Simulation summary

free-standing SnO$_{2}$(100) (α-PbO$_{2}$-type parent phase, Pbcn, No. 60, thickness of 2 cation layers) (indexed on a 4.7 × 5.7 × 5.2 Å cell, bare) was studied in r2SCAN+rVV10 (remark: not checked against measurements), where its interlayer separation Δz between cation planes 1 and 2 (plane 1 at the surface, two-face average) equals 2.266 Å.